Calculated properties

Task: estimate the transition-state theory on HSE06-D3(BJ)//r²SCAN+rVV10 result for the reaction C (second layer) + Si (top layer) → C (top layer) + Si (second layer) (direct exchange between the top two layers; the two bonded atoms swap places directly, with no adatom or vacancy to help) on clean Si(001)-(2×1) (2.36 nm² supercell) (remark: not checked against measurements; a bare dimer is flat rather than buckled in some state; a structure isn't fully relaxed; its electronic state is in doubt).
Answer: log10 of the rate constant of crossing the barrier in s⁻¹ (from an intermediate, 400 °C) -0.9, log10 of the rate constant of crossing the barrier in s⁻¹ (from an intermediate, 600 °C) 2.4, log10 of the rate constant of crossing the barrier in s⁻¹ (from an intermediate, 800 °C) 4.4 and log10 of the rate constant of crossing the barrier in s⁻¹ (from an intermediate, 1000 °C) 5.8

Task: estimate the transition-state theory on HSE06-D3(BJ)//r²SCAN+rVV10 result for the reaction SiH3* + H* → SiH2* + H2(g) (elimination from an adsorbed fragment; the group's H leaves with the other site's H, and its Si atom bonds to that site) at neighbouring atoms of two dimers in one row (Si-SiH3 and Si-H) on otherwise H-covered Si(001)-2×1 (2.36 nm² cell) (remark: not checked against measurements).
Answer: log10 of the rate constant of crossing the barrier in s⁻¹ (400 °C) -10.2, log10 of the rate constant of crossing the barrier in s⁻¹ (600 °C) -4.9, log10 of the rate constant of crossing the barrier in s⁻¹ (800 °C) -1.6 and log10 of the rate constant of crossing the barrier in s⁻¹ (1000 °C) 0.7

Task: estimate the transition-state theory on HSE06-D3(BJ)//r²SCAN+rVV10 result for the etch step (*N)2(*NH)HfF + HF(g) + H2O(g) → (*N)2HfF2···*NH2 + H2O(g) (HF adding across the Hf-N back bond (to *NH), with H2O as the proton's relay; Hf in place of the reacting Si atom; the site also has a dative bond to *NH) on β-Si₃N₄(0001) slab capped with 6.0 NH₂/nm² and 6.0 NH/nm² (cell area 1.50 nm²) (remark: r2SCAN+rVV10 missed its lab check on barriers).
Answer: log10 of the rate constant of crossing the barrier in s⁻¹ (from the adsorbed state, 25 °C) 6.8, log10 of the rate constant of crossing the barrier in s⁻¹ (from the adsorbed state, 250 °C) 9.6 and log10 of the rate constant of crossing the barrier in s⁻¹ (from the adsorbed state, 600 °C) 11.1

Q: What does transition-state theory on r²SCAN+rVV10 give for the etch step *Al + *NH2 + HF(g) + NH3(g) → *Al-F + NH3(g) + NH3(g) (HF turning NH2 into NH3, with NH3 as the proton's relay) on AlN(0001) surface with three quarters of its outermost Al atoms capped by NH₂ and the remainder by NH₃ (cell area 1.00 nm²) (remark: not checked against measurements; the polar slab has an unscreened field)?
A: The log10 of the rate constant of crossing the barrier in s⁻¹ (from the adsorbed state, 25 °C) is -14.3, the log10 of the rate constant of crossing the barrier in s⁻¹ (from the adsorbed state, 250 °C) is -3.1 and the log10 of the rate constant of crossing the barrier in s⁻¹ (from the adsorbed state, 600 °C) is 2.8.

Task: estimate the transition-state theory on r²SCAN+rVV10 result for the etch step (*O)3Si(OH) + HF(g) + H2O(g) → (*O)2SiF(OH) + *OH + H2O(g) (HF breaking the Si-O back bond, with H2O as the proton's relay) on OH-terminated a-SiO₂, 4.1 OH/nm² (Si site with initial Si–O bond lengths of 1.59, 1.61, 1.64 and 1.65 Å, cell area 1.45 nm²) (remark: this method missed its lab check on barriers; one patch of a glass that a learned potential made; one site of one small amorphous model; the surface is metastable, as it has a lower form).
Answer: log10 of the rate constant of crossing the barrier in s⁻¹ (from the adsorbed state, 25 °C) -4.0, log10 of the rate constant of crossing the barrier in s⁻¹ (from the adsorbed state, 250 °C) 2.4 and log10 of the rate constant of crossing the barrier in s⁻¹ (from the adsorbed state, 600 °C) 5.9

Task: estimate the transition-state theory on RPBE//r²SCAN+rVV10 result for the reaction PH2* → PH* + H* (decomposition of an adsorbed fragment; the group's H moves to a surface Si atom that is two bonds from its site, and its P atom bonds to a surface Si atom that is two bonds from its site) at the two atoms of one dimer (Si-PH2 and Ge-H) on clean Si(001)-(2×1) apart from the reaction site (2.36 nm² supercell) (remark: r2SCAN+rVV10 missed its lab check on barriers; a bare dimer is flat rather than buckled in some state; a spin crossing wasn't calculated; its electronic state is in doubt).
Answer: log10 of the rate constant of crossing the barrier in s⁻¹ (400 °C) 3.8, log10 of the rate constant of crossing the barrier in s⁻¹ (600 °C) 5.9, log10 of the rate constant of crossing the barrier in s⁻¹ (800 °C) 7.2 and log10 of the rate constant of crossing the barrier in s⁻¹ (1000 °C) 8.1

Task: estimate the transition-state theory on rev-vdW-DF2//r²SCAN+rVV10 result for the reaction C (adatom) + Si (top layer) → C (top layer) + Si (adatom) (an adatom's exchange into the top layer) on clean Si₀.₇₅Ge₀.₂₅(001)-(2×1), coherently strained to the Si lattice constant (−1.0%) (2.36 nm² supercell) (remark: not checked against measurements; one random arrangement of the alloy).
Answer: log10 of the rate constant of crossing the barrier in s⁻¹ (400 °C) 6.3, log10 of the rate constant of crossing the barrier in s⁻¹ (600 °C) 7.9, log10 of the rate constant of crossing the barrier in s⁻¹ (800 °C) 8.8 and log10 of the rate constant of crossing the barrier in s⁻¹ (1000 °C) 9.5

Q: What does transition-state theory on HSE06-D3(BJ)//r²SCAN+rVV10 give for the reaction Si2H6(g) → Si2H5* + H* (dissociative adsorption; Si2H5 goes to the Ga atom and H to the Si atom) at the two atoms of one dimer (bare Si and bare Ga) on clean Si(001)-2×1 (2.36 nm² cell) (remark: r2SCAN+rVV10 missed its lab check on barriers; its electronic state is in doubt; one fragment hasn't reached its own site)?
A: The log10 of the rate constant of crossing the barrier in s⁻¹ (from the adsorbed state, 800 °C) is 9.8 and the log10 of the rate constant of crossing the barrier in s⁻¹ (from the adsorbed state, 1000 °C) is 10.1.

Q: What does transition-state theory on r²SCAN+rVV10 give for the reaction Sn (second layer) + Si (top layer) → Sn (top layer) + Si (second layer) (direct exchange between the top two layers; the two bonded atoms swap places directly, with no adatom or vacancy to help) on Cl/Si(001)-(2×1) with ε∥ = +3.0% (2.51 nm² supercell) (remark: not checked against measurements)?
A: The log10 of the rate constant of crossing the barrier in s⁻¹ (400 °C) is -11.6, the log10 of the rate constant of crossing the barrier in s⁻¹ (600 °C) is -5.8, the log10 of the rate constant of crossing the barrier in s⁻¹ (800 °C) is -2.2 and the log10 of the rate constant of crossing the barrier in s⁻¹ (1000 °C) is 0.3.

Task: estimate the transition-state theory on HSE06-D3(BJ)//r²SCAN+rVV10 result for the reaction H* + H* → H2(g) (recombinative desorption) at the two atoms of one dimer (Ge-H and Ge-H) on H/Ge(001)-(2×1) with ε∥ = −3.0% (2.41 nm² supercell) (remark: r2SCAN+rVV10 missed its lab check on barriers).
Answer: log10 of the rate constant of crossing the barrier in s⁻¹ (300 °C) -5.3, log10 of the rate constant of crossing the barrier in s⁻¹ (400 °C) -2.5 and log10 of the rate constant of crossing the barrier in s⁻¹ (500 °C) -0.3

Q: What does transition-state theory on ωB97M-V//r²SCAN+rVV10 give for the reaction O-H* + InMe3 → O-InMe2* + CH4 (first ligand exchange) on hydroxylated anatase TiO₂(001) (4.7 terminal OH nm⁻²) (1.28 nm² supercell) (remark: r2SCAN+rVV10 missed its lab check on barriers)?
A: The log10 of the rate constant of crossing the barrier in s⁻¹ (from the adsorbed state, 300 °C) is 8.2 and the log10 of the rate constant of crossing the barrier in s⁻¹ (from the adsorbed state, 400 °C) is 8.9.

Q: What does transition-state theory on HSE06-D3(BJ)//r²SCAN+rVV10 give for the reaction Sb (second layer) + Si (top layer) → Sb (top layer) + Si (second layer) (direct exchange between the top two layers; the two bonded atoms swap places directly, with no adatom or vacancy to help) on clean Si(001)-2×1, strained by +1.5% in its plane (2.44 nm² cell) (remark: not checked against measurements; a bare dimer is flat rather than buckled in some state; its electronic state is in doubt; on this stretched face a flat dimer may be lower)?
A: The log10 of the rate constant of crossing the barrier in s⁻¹ (400 °C) is 4.3, the log10 of the rate constant of crossing the barrier in s⁻¹ (600 °C) is 6.4, the log10 of the rate constant of crossing the barrier in s⁻¹ (800 °C) is 7.7 and the log10 of the rate constant of crossing the barrier in s⁻¹ (1000 °C) is 8.5.

Q: What does transition-state theory on rev-vdW-DF2//r²SCAN+rVV10 give for the reaction Cl* + H* → HCl(g) (recombinative desorption) at the two atoms of one dimer (Ge-Cl and Ge-H) on otherwise H-covered Ge0.875Sn0.125(001)-2×1, strained to the lattice of Ge (−1.9%) (2.56 nm² cell) (remark: r2SCAN+rVV10 missed its lab check on barriers; one random arrangement of the alloy; the products lie above the transition state)?
A: The log10 of the rate constant of crossing the barrier in s⁻¹ (300 °C) is 0.9, the log10 of the rate constant of crossing the barrier in s⁻¹ (400 °C) is 2.7 and the log10 of the rate constant of crossing the barrier in s⁻¹ (500 °C) is 4.1.

Q: What does transition-state theory on HSE06-D3(BJ)//r²SCAN+rVV10 give for the reaction CH3* + H* → CH4(g) (recombinative desorption) at two bonded surface atoms (Ga-CH3 and N-H) on otherwise adsorbate-free GaN(101̄0) surface (1.32 nm² supercell) (remark: r2SCAN+rVV10 missed its lab check on barriers)?
A: The log10 of the rate constant of crossing the barrier in s⁻¹ (700 °C) is 0.7, the log10 of the rate constant of crossing the barrier in s⁻¹ (900 °C) is 2.8 and the log10 of the rate constant of crossing the barrier in s⁻¹ (1100 °C) is 4.3.

Q: What does transition-state theory on r²SCAN+rVV10 give for the ligand transfer Cl* + Zn(C2H5)2 → C2H5* + ZnCl(C2H5), which hands C2H5 to a top Co atom (originally bonded to 5 Cl) on (101̄4)-oriented CoCl₂ surface (1.49 nm² supercell) (remark: this method missed its lab check on barriers; a lower path may exist; a spin crossing wasn't calculated; the products lie above the transition state)?
A: The log10 of the rate constant of crossing the barrier in s⁻¹ (from the adsorbed state, 150 °C) is 3.2, the log10 of the rate constant of crossing the barrier in s⁻¹ (from the adsorbed state, 250 °C) is 5.1 and the log10 of the rate constant of crossing the barrier in s⁻¹ (from the adsorbed state, 350 °C) is 6.3.

Q: What does transition-state theory on r²SCAN+rVV10 give for the ligand transfer F* + HCl → Cl* + HF, which hands Cl to a top Zn atom (originally bonded to 4 F and 1 O) on fluorinated (101̄0)-oriented wurtzite ZnO, fluorine areal density 11.9×10¹⁴ cm⁻² (1.34 nm² supercell) (remark: this method missed its lab check on barriers; the surface is metastable, as it has a lower form)?
A: The log10 of the rate constant of crossing the barrier in s⁻¹ (from the adsorbed state, 150 °C) is 11.6, the log10 of the rate constant of crossing the barrier in s⁻¹ (from the adsorbed state, 250 °C) is 11.7 and the log10 of the rate constant of crossing the barrier in s⁻¹ (from the adsorbed state, 350 °C) is 11.7.

Task: estimate the transition-state theory on RPBE//r²SCAN+rVV10 result for the reaction Et* → CH2=CH2* + H* (ligand's decomposition on a metal; following C2H6 → Et* + H) on bare Cu(111) (0.88 nm² cell).
Answer: log10 of the rate constant of crossing the barrier in s⁻¹ (100 °C) 2.6, log10 of the rate constant of crossing the barrier in s⁻¹ (200 °C) 4.8, log10 of the rate constant of crossing the barrier in s⁻¹ (300 °C) 6.2 and log10 of the rate constant of crossing the barrier in s⁻¹ (400 °C) 7.2

Q: What does transition-state theory on r²SCAN+rVV10 give for the reaction SiH2Cl2(g) → SiHCl2* + H* (dissociative adsorption) at the two atoms of one dimer (bare Si and bare Si) on clean Si(001)-2×1 with one As atom at the nearest top-layer site of the same type, not bonded to the site (2.36 nm² supercell) (remark: this method missed its lab check on barriers)?
A: The log10 of the rate constant of crossing the barrier in s⁻¹ (from the adsorbed state, 800 °C) is 11.3 and the log10 of the rate constant of crossing the barrier in s⁻¹ (from the adsorbed state, 1000 °C) is 11.4.

Q: What does transition-state theory on RPBE//r²SCAN+rVV10 give for the etch step *IrF + *F → IrF2(g) (the Ir is an adatom, and takes F from the terrace) on Ir(111) bearing 3.9 terrace F per nm² (1.02 nm² supercell) (remark: not checked against measurements; a higher saddle may lie on the way; a structure isn't fully relaxed; the products lie above the transition state)?
A: The log10 of the rate constant of crossing the barrier in s⁻¹ (25 °C) is 1.6, the log10 of the rate constant of crossing the barrier in s⁻¹ (250 °C) is 6.2 and the log10 of the rate constant of crossing the barrier in s⁻¹ (600 °C) is 8.7.

Q: What does transition-state theory on HSE06-D3(BJ)//r²SCAN+rVV10 give for the reaction CH3* + H* → CH4(g) (recombinative desorption) at two bonded surface atoms (Ga-CH3 and As-H) on otherwise adsorbate-free GaAs(110) surface (1.35 nm² supercell) (remark: r2SCAN+rVV10 missed its lab check on barriers; a higher saddle may lie on the way)?
A: The log10 of the rate constant of crossing the barrier in s⁻¹ (400 °C) is 1.3, the log10 of the rate constant of crossing the barrier in s⁻¹ (550 °C) is 3.5 and the log10 of the rate constant of crossing the barrier in s⁻¹ (700 °C) is 5.0.

Task: estimate the transition-state theory on r²SCAN+rVV10 result for the reaction Cl* + H* → HCl (ligand's removal by adsorbed hydrogen; following HCl → Cl* + H*) on bare W(110) (1.13 nm² cell) (remark: not checked against measurements; the products lie above the transition state).
Answer: log10 of the rate constant of crossing the barrier in s⁻¹ (100 °C) -20.9, log10 of the rate constant of crossing the barrier in s⁻¹ (200 °C) -13.3, log10 of the rate constant of crossing the barrier in s⁻¹ (300 °C) -8.4 and log10 of the rate constant of crossing the barrier in s⁻¹ (400 °C) -4.9

Q: What does transition-state theory on HSE06-D3(BJ)//r²SCAN+rVV10 give for the ligand transfer F* + AlCl(CH3)2 → Cl* + AlF(CH3)2, which hands Cl to a top Ga atom (originally bonded to 3 F and 2 O; already with 1 Cl in place of as many F) on (010) surface of fluorinated β-Ga₂O₃, 11.6 F atoms/nm² (1.37 nm² supercell) (remark: r2SCAN+rVV10 missed its lab check on barriers; a higher saddle may lie on the way; the products lie above the transition state; the surface is metastable, as it has a lower form)?
A: The log10 of the rate constant of crossing the barrier in s⁻¹ (from the adsorbed state, 150 °C) is 6.5, the log10 of the rate constant of crossing the barrier in s⁻¹ (from the adsorbed state, 250 °C) is 7.7 and the log10 of the rate constant of crossing the barrier in s⁻¹ (from the adsorbed state, 350 °C) is 8.5.

Q: What does transition-state theory on HSE06-D3(BJ)//r²SCAN+rVV10 give for the reaction BH3(g) → BH2* + H* (dissociative adsorption; BH2 goes to the Si atom and H to the P atom) at the two atoms of one dimer (bare Si and bare P) on clean Si(001)-(2×1) (2.36 nm² supercell) (remark: r2SCAN+rVV10 missed its lab check on barriers; a lower path may exist; its electronic state is in doubt)?
A: The log10 of the rate constant of crossing the barrier in s⁻¹ (from the adsorbed state, 400 °C) is 6.0, the log10 of the rate constant of crossing the barrier in s⁻¹ (from the adsorbed state, 600 °C) is 7.8, the log10 of the rate constant of crossing the barrier in s⁻¹ (from the adsorbed state, 800 °C) is 9.0 and the log10 of the rate constant of crossing the barrier in s⁻¹ (from the adsorbed state, 1000 °C) is 9.8.

Task: estimate the transition-state theory on rev-vdW-DF2//r²SCAN+rVV10 result for the etch step *Hf + *OH + HF(g) → *Hf-F + H2O(g) (HF turning OH into H2O) on hydroxylated m-HfO₂(1̄11) with 2.3 terminal and 2.3 bridging OH plus 2.3 H₂O per nm² (1.31 nm² supercell) (remark: not checked against measurements; the products lie above the transition state).
Answer: log10 of the rate constant of crossing the barrier in s⁻¹ (from the adsorbed state, 25 °C) 9.7, log10 of the rate constant of crossing the barrier in s⁻¹ (from the adsorbed state, 250 °C) 10.9 and log10 of the rate constant of crossing the barrier in s⁻¹ (from the adsorbed state, 600 °C) 11.5

Task: estimate the transition-state theory on rev-vdW-DF2//r²SCAN+rVV10 result for the reaction Ge2H6(g) → GeH3* + GeH3* (dissociative adsorption) at the two atoms of one dimer (bare Ge and bare Ge) on otherwise H-terminated Si₀.₇₅Ge₀.₂₅(001)-(2×1), coherently strained to Si (−1.0% strain) (2.36 nm² supercell) (remark: r2SCAN+rVV10 missed its lab check on barriers; one random arrangement of the alloy).
Answer: log10 of the rate constant of crossing the barrier in s⁻¹ (from the adsorbed state, 800 °C) 8.7 and log10 of the rate constant of crossing the barrier in s⁻¹ (from the adsorbed state, 1000 °C) 9.3

Q: What does transition-state theory on rev-vdW-DF2//r²SCAN+rVV10 give for the ligand transfer F* + Si(CH3)4 → CH3* + SiF(CH3)3, which hands CH3 to a top Zn atom (originally bonded to 5 F) on (110)-oriented ZnF₂ surface (1.65 nm² supercell) (remark: r2SCAN+rVV10 missed its lab check on barriers)?
A: The log10 of the rate constant of crossing the barrier in s⁻¹ (from the adsorbed state, 150 °C) is -5.8, the log10 of the rate constant of crossing the barrier in s⁻¹ (from the adsorbed state, 250 °C) is -2.2 and the log10 of the rate constant of crossing the barrier in s⁻¹ (from the adsorbed state, 350 °C) is 0.2.